Calculated properties

At the HSE06-D3(BJ)//r2SCAN+rVV10 level, the etch step (*O)3Si(OH) + HF(g) + H2O(g) → (*O)2SiF(OH) + *OH + H2O(g) (HF breaking the Si-O back bond, with H2O as the proton's relay) on amorphous SiO₂ with a surface concentration of 1.4 free –OH sites/nm² (reaction site: Si, initial bonds to O: 1.62, 1.63, 1.65 and 1.66 Å, bond broken: 1.66 Å, cell area: 1.45 nm²) (remark: not checked against measurements; one patch of a glass that a learned potential made; one site of one small amorphous model; the surface is metastable, as it has a lower form) shows an energy of reaction from infinitely separated reactants to surface-bound products prior to desorption of -2.63 eV. At the r2SCAN+rVV10 level, a 5-atom Cu cluster on bare Ge(100), with buckled dimers (p(2×2)) (lowest form found, unreacted with the surface) (remark: this method missed its lab check; an atom lies within the surface; may include a change of the surface itself; includes the cost of raising sunken adatoms to the surface) shows an Eb = [n E_adatom/slab − E_cluster/slab − (n − 1) E_slab]/n of 0.36 eV and an energy cost of splitting off one atom as an isolated adatom of 0.43 eV. According to r2SCAN + SOC + Boltzmann transport with a constant mean free path, C15 ZrMo2 (Fd-3m) (r2SCAN structure) (remark: the same calculation in r2SCAN missed its lab check) has a 295 K ordinary Hall coeff. (low field, − for electrons, + for holes) of 0.200 ×10⁻¹⁰ m³/C. At the rev-vdW-DF2//r2SCAN+rVV10 level, the reaction O-H* + MoO2Cl2 → O-MoO2Cl* + HCl on OH-covered wurtzite CoO(0001) (5.7 bridging OH/nm²) as a model for the native oxide on Co (1.40 nm² supercell) (remark: not checked against measurements; other bonds change too; this method nearly closes the oxide's gap) shows a ΔE, separated reactants → separated products of -1.23 eV. At the DD-PBE0 on HSE06 geometries level, substitutional Pt adjacent to substitutional As in diamond cubic silicon (charge 0, spin 1/2, about Cs symmetry, nucleus: Pt with 3 Si at 2.31 to 2.33 Å and 1 As at 2.43 Å, part of the defect and with the most spin) (remark: transition-metal guests' couplings missed their lab check; the orbital term is left out, and may be large) shows a b(¹⁹⁵Pt) (A∥ = a_iso + 2b) of 257 MHz. According to r2SCAN+rVV10, the reaction N-H* + MoO2Cl2 → N-MoO2Cl* + HCl at a full inhibitor layer of benzotriazole (bound by benzotriazole + NH2* → C6H4N3* + NH3; 3.4 per nm²), less one molecule per cell, on amorphous Si₃N₄ with surface densities of 4.3 NH₂ and 4.3 NH per nm² (1.16 nm² supercell) (remark: one patch of a glass that a learned potential made; the slab has a lower form) has an atoms-in-molecules (AIM) charge of the reacting N atom at the transition state of -1.68 e, an atoms-in-molecules (AIM) charge of the reacting H atom at the transition state of 0.35 e, an atoms-in-molecules (AIM) charge of the reacting Mo atom at the transition state of 2.48 e and an atoms-in-molecules (AIM) charge of the reacting Cl atom at the transition state of -0.39 e. At the r2SCAN-D4//ωB97X-D3(BJ) level, the gas-phase dissociation BH2(NMe2) → BH2 + NMe2 (remark: not checked against measurements) shows a bond strength (BDE, 0 K) of 5.32 eV. According to r2SCAN, a free-standing 0.8 nm diameter [110] nanowire of CuAl2 (I4/mcm) (30 atoms per repeat, as Al20Cu10, 300 K, current along the wire) (remark: not checked against measurements) has a G_ball (ΔEF = -0.2 eV) of 3.20 G₀, a G_ball (ΔEF = -0.1 eV) of 4.20 G₀, a G_ball (ΔEF = +0.1 eV) of 2.42 G₀ and a G_ball (ΔEF = +0.2 eV) of 2.27 G₀. At the r2SCAN+rVV10//rev-vdW-DF2 level, dissociation of adsorbed cyclo[C(CH₂CH₃)CHCH(O)CHCHCH] into cyclo[C(CHCH₃)CHCH(O)CHCHCH]* and H* on Mo(111) (remark: the same calculation in rev-vdW-DF2 missed its lab check) shows an Ea from the adsorbed reactant of 0.26 eV. At the transition-state theory on PBE0-D3(BJ) level, the gas-phase reaction SiH3(NMe2) + NH3 → SiH3(NH2) + HNMe2 (remark: not checked against measurements; the barrier from the reactants' complex may be much higher) shows a common logarithm of the pseudo-unimolecular rate constant in s⁻¹ at 200 °C with the co-reactant at 100 Pa of -8.8, a common logarithm of the pseudo-unimolecular rate constant in s⁻¹ at 300 °C with the co-reactant at 100 Pa of -6.9 and a common logarithm of the pseudo-unimolecular rate constant in s⁻¹ at 400 °C with the co-reactant at 100 Pa of -5.6. According to HSE06 on r2SCAN+rVV10 geometries, monoclinic HfO₂ (P21/c) (-2% biaxial strain relative to the polar phase's (011) plane, lowest-energy orientation for this phase) (remark: not checked against measurements) has an energy referenced to the polar Pca21 film of -85.7 meV per formula unit. According to ωB97M-V//ωB97X-D3(BJ), the gas-phase dissociation Ir(thd)(CO) → Ir(CO) + thd (thd: 2,2,6,6-tetramethyl-3,5-heptanedionato) (remark: not checked against measurements) has a bond strength (BDE, 0 K) of 3.63 eV. At the r2SCAN level, an O vacancy holding one H in amorphous In-Ga oxide (In:Ga = 1:5) (charge 0, with H bonded to Ga at 1.61 Å, Ga at 1.75 Å, and 2.38 Å from the nearest O) (remark: a learned potential made the glass) shows a Bader net charge on hydrogen of -0.44 e. At the r2SCAN+rVV10//rev-vdW-DF2 level, CH₄ surface species on a Mo₃Si(110) slab with silicon termination (remark: the same calculation in rev-vdW-DF2 missed its lab check on binding energies) shows a ΔG_ads (harmonic approximation, 200 °C, 10 Pa) of 0.62 eV, a ΔG_ads (harmonic approximation, 300 °C, 10 Pa) of 0.77 eV and a ΔG_ads (harmonic approximation, 400 °C, 10 Pa) of 0.92 eV. According to transition-state theory on rev-vdW-DF2//r2SCAN+rVV10, bis(ethylcyclopentadienyl)ruthenium adsorbed on a full inhibitor layer of aniline (bound by aniline + OH* → C6H6N* + H2O; 4.2 per nm²) on Cu2O(100) with 5.6 bridging OH per nm² (a model of copper's native oxide) (1.43 nm² cell, gas at 10 Pa) (remark: not checked against measurements; with estimated vibrations) has a log10 θeq of the intact molecule at 250 °C, neglecting reactions of -9.3. At the r2SCAN level, a molecule of O₂ occupying an interstice in an amorphous oxide of In and Zn in the atomic ratio 1:2 (site bordering a void, geometry at charge 0: spin-triplet O₂, both O atoms without metal bonds) (remark: a learned potential made the glass; not checked against measurements, and a related check on crystals missed; one site in one model) shows an effective U parameter (correlation energy) of -0.13 eV. At the r2SCAN level, copper (Fm3̄m) ((001)[110] shear loading, all other σij = 0) (remark: past the first instability in r2SCAN) shows a lowest vibrational frequency of a small supercell strained 17.5% in shear (rigid translations removed, imaginary shown as negative) of 0.17 THz. According to RPBE//r2SCAN+rVV10, the reaction O-H* + O-SiMe2(NMe2)* → (O)2SiMe2* + HNMe2 (later ligand exchange; following O-H* + SiMe2(NMe2)2 → O-SiMe2(NMe2)* + HNMe2; the grafted Si is bonded to one O of the surface) on α-Al₂O₃(0001), hydroxylated, 15.3 bridging OH groups/nm² (1.37 nm² surface cell) (remark: r2SCAN+rVV10 missed its lab check on barriers) has an activation energy barrier (Ea) of 1.06 eV and a ΔE‡_rev (adsorbed products) of 1.24 eV. At the RPBE on rescaled r2SCAN geometries level, a freestanding 0.75 nm (100) film of ruthenium aluminide (Pm3̄m) (5-atomic-layer slab, Al termination on both surfaces, ordered N overlayer adsorbed on the upper one at a coverage of 5.6 atoms/nm², 300 K, current ∥ [010]) (remark: not checked against measurements) shows a G_ball/W (ΔEF = -0.2 eV) of 7.82 G₀/nm, a G_ball/W (ΔEF = -0.1 eV) of 7.04 G₀/nm, a G_ball/W (ΔEF = +0.1 eV) of 6.02 G₀/nm and a G_ball/W (ΔEF = +0.2 eV) of 5.29 G₀/nm. According to HSE06 ΔSCF on r2SCAN geometries, the metal atom (of those within 4 Å) whose 1s level changes most at an O vacancy (charge +2) in amorphous indium gallium zinc oxide with an atomic ratio of In:Ga:Zn = 4:2:3 (remark: not checked against measurements; a learned potential made the glass; without the cell's charged background, about 0.2 eV higher per unit of positive charge; some sites include a lasting rearrangement of the glass) has an average In 3d chemical shift at 8 indium sites from the mean indium binding energy in the defect-free film of 0.61 eV, an In 3d CLS (min. of 8 In sites, site BE minus average In BE in the defect-free film) of 0.38 eV, a highest In 3d core-level shift among 8 In sites, relative to the mean In 3d binding energy of the defect-free film of 0.78 eV, a ΔEB(In 3d) relative to the In average in the defect-free film (mean of the 3 sites coordinated to 4 O) of 0.71 eV and a ΔEB(In 3d) relative to the In average in the defect-free film (mean of the 5 sites coordinated to 5 O) of 0.54 eV. According to r2SCAN, an In atom (bonded to 7 O; to 6 O without the defect; 3.97 Å from the defect) at an O vacancy holding two H (charge +2; as one H on metal and a hydroxyl; the missing O was bonded to 3 In; nearest metals In at 2.1 Å, In at 2.1 Å, In at 2.3 Å, In at 3.4 Å and In at 3.6 Å) in indium zinc oxide (amorphous, 5 In per 1 Zn) (remark: not checked against measurements; a learned potential made the glass; includes a lasting rearrangement of the glass; without the cell's charged background, about 0.2 eV higher per unit of positive charge; with the core hole its sign may differ) has an initial-state indium 1s core-electron binding energy minus its mean value in the film without defects of 0.65 eV and an initial-state In 1s core-level binding energy shift relative to the same atom in the defect-free structure of 0.07 eV. According to transition-state theory on r2SCAN+rVV10, tetrakis(dimethylamido)hafnium adsorbed on a full inhibitor layer of acetylacetone (enol) (bound by Hacac + OH* → C5H7O2* + H2O; 2.0 per nm²), less one molecule per cell, on amorphous TiO₂ with 4.1 OH/nm² (1.46 nm² supercell) (remark: not checked against measurements; one patch of a glass that a learned potential made; with estimated vibrations) has an Arrhenius Ea for molecular desorption at 250 °C of 1.70 eV, a base-10 logarithm of the Arrhenius A factor for non-dissociative desorption in s⁻¹ at 250 °C of 23.9, a log10[k_des,mol (s⁻¹)] at 150 °C of 3.7, a log10[k_des,mol (s⁻¹)] at 250 °C of 7.6 and a log10[k_des,mol (s⁻¹)] at 350 °C of 10.2. At the r2SCAN+rVV10 level, a free-standing (001) film of 6 cation layers cut from polar orthorhombic (Pca21) Hf0.5Zr0.5O2 (polar axis c, Hf and Zr in alternate planes, with 1 H2O taken up on each face and 1 × (H⁺ taken off on the positive face and H⁺ added on the negative face) per 26 Å² cell) (remark: not checked against measurements) shows a fraction of the bulk polar displacement present at the slab centre, along the bulk polar direction of 109 %, an in-plane polar displacement of cations relative to anions at the film centre (magnitude) of 0.012 angstrom and a u_cation − u_anion at the slab center, projected on the normal pointing to the positive face of 0.315 angstrom. According to HSE06 on r2SCAN geometries, an O atom (bonded to 3 In and 1 Zn; 3.22 Å from the defect) at interstitial H (charge +1; as a hydroxyl; nearest metals Zn at 2.5 Å, Zn at 2.6 Å, Ga at 2.7 Å, In at 2.7 Å and In at 2.9 Å) in amorphous indium gallium zinc oxide with an atomic ratio of In:Ga:Zn = 2:2:1 (remark: such values missed their lab check; a learned potential made the glass) has a ¹⁷O quadrupolar coupling constant C_Q of 2.84 MHz.